compound & space group & case & functional & remark & result \\
\hline
ordered AlSb₀.₇₅As₀.₂₅ & P4̄3m & T/K = 600 & r2SCAN+rVV10 & - & lattice component of thermal conductivity (κl) 18 W m⁻¹ K⁻¹; isotopically pure lattice thermal conductivity 18 W m⁻¹ K⁻¹; polycrystalline lattice thermal conductivity (100 nm grain size) 7.8 W m⁻¹ K⁻¹; phonon thermal diffusivity Dph 12 mm²/s; isochoric heat capacity per unit volume 1.47 MJ/(m³ K); specific-heat-weighted anharmonic phonon linewidth in percent of frequency 0.78 \\
Sc₅Ge₃S & P6₃/mcm & - & r2SCAN meta-GGA & - & superconducting Tc (mu* = 0.10) 0.00 K; superconducting Tc (mu* = 0.16) 0.00 K \\
Ba₃Al₂P₄ & C2/c & - & r2SCAN+SOC & - & Seebeck coefficient at zero doping and 900 K with 1/τ(E) ∝ DOS(E) 31 μV K⁻¹ \\
SrHgO₂ & R3̄m & - & r2SCAN meta-GGA & - & vibrational contribution to the free energy at 50 K 45 meV atom⁻¹; vibrational contribution to the free energy at 100 K 41 meV atom⁻¹; vibrational contribution to the free energy at 200 K 22 meV atom⁻¹; vibrational contribution to the free energy at 298 K -6 meV atom⁻¹; vibrational contribution to the free energy at 600 K -130 meV atom⁻¹; vibrational contribution to the free energy at 1000 K -353 meV atom⁻¹ \\
Fe₆AlGe & P4/mmm & - & r2SCAN meta-GGA & - & mean force-constant self-term for Fe 157 N/m; mean force-constant self-term for Al 162 N/m; mean force-constant self-term for Ge 156 N/m \\
Sr₂NdBiO₆ & P2₁/c & - & r2SCAN meta-GGA & - & shortest Bi–O bond length 2.11 angstrom; shortest Nd–O bond length 2.33 angstrom; shortest Sr–O bond length 2.51 angstrom \\
SrCa₂WN₄ & Pbca & - & r2SCAN meta-GGA & - & phonon cutoff frequency 928 cm⁻¹; DOS-weighted average phonon frequency ωav 329 cm⁻¹; Debye temperature from the mean phonon frequency 631 K; largest phonon band gap 289 cm⁻¹; zero-point vibrational energy (ZPVE) 61.1 meV atom⁻¹; isochoric specific heat capacity (298 K) 0.388 J/(g K) \\
SrMg3TiN4 & Cm & - & r2SCAN meta-GGA & - & αe 2.31; polaron binding energy for electrons 132 meV; conduction-band polaron mass 2.2 m₀; average LO phonon energy 55 meV \\
LaGeS₃ & P2₁/c & n-type carriers & r2SCAN+SOC & - & peak thermoelectric power factor per relaxation time at 300 K 7.2 ×10¹⁰ W/(m K² s); peak thermoelectric power factor per relaxation time at 600 K 12 ×10¹⁰ W/(m K² s); peak thermoelectric power factor per relaxation time at 900 K 12 ×10¹⁰ W/(m K² s) \\
CuCoAs₂O₇ & P1 & - & r2SCAN+U and HSE06 & - & ε_inf 3.54; ε_ionic 7.38; refractive index 1.88; optical anisotropy Δn 0.061; sub-bandgap reflectance 0.093; electronic contribution to the polarizability 14.4 Å³ per formula unit \\
CaY₃Ti₄O₁₂ & P1 & - & r2SCAN+U and HSE06 & signs depend on the cell's orientation & piezoelectric polarisation per unit strain, e31 0.01 C m⁻²; piezoelectric polarisation per unit strain, e32 -0.02 C m⁻²; piezoelectric polarisation per unit strain, e33 -0.27 C m⁻²; piezoelectric polarisation per unit strain, e34 -0.27 C m⁻²; piezoelectric polarisation per unit strain, e35 -0.11 C m⁻²; piezoelectric polarisation per unit strain, e36 -0.09 C m⁻² \\
BaS₃O₉ & P2₁ & holes in the valence band & HSE06+SOC & The holes are so heavy that they may hop rather than move in bands, which the calculation assumes & thermoelectric power at 600 K and a carrier density of 1e+18 cm⁻³ 798 μV K⁻¹; thermoelectric power at 600 K and a carrier density of 1e+19 cm⁻³ 600 μV K⁻¹; thermoelectric power at 600 K and a carrier density of 1e+20 cm⁻³ 401 μV K⁻¹; thermoelectric power at 600 K and a carrier density of 1e+21 cm⁻³ 195 μV K⁻¹ \\
tetragonal thallium monoselenide & - & - & r2SCAN+rVV10 & - & Tl-projected mean phonon frequency 58 cm⁻¹; Se-projected mean phonon frequency 117 cm⁻¹ \\
TiRuRhGa & F-43m & electrons & HSE06+SOC & - & thermoelectric power at 300 K and a carrier density of 1e+18 cm⁻³ -36 μV K⁻¹; thermoelectric power at 300 K and a carrier density of 1e+19 cm⁻³ -263 μV K⁻¹; thermoelectric power at 300 K and a carrier density of 1e+20 cm⁻³ -222 μV K⁻¹; thermoelectric power at 300 K and a carrier density of 1e+21 cm⁻³ -61 μV K⁻¹ \\
Ca₃PtAl₃Ge₂ & P6̄2m & - & PBEsol+SOC & - & highest phonon energy ħω_max 42 meV \\
CaNbO₄ & P1̄ & holes in the valence band & r2SCAN+SOC & The holes are so heavy that they may hop rather than move in bands, which the calculation assumes & thermoelectric power at 600 K and a carrier density of 1e+18 cm⁻³ 793 μV K⁻¹; thermoelectric power at 600 K and a carrier density of 1e+19 cm⁻³ 595 μV K⁻¹; thermoelectric power at 600 K and a carrier density of 1e+20 cm⁻³ 396 μV K⁻¹; thermoelectric power at 600 K and a carrier density of 1e+21 cm⁻³ 192 μV K⁻¹ \\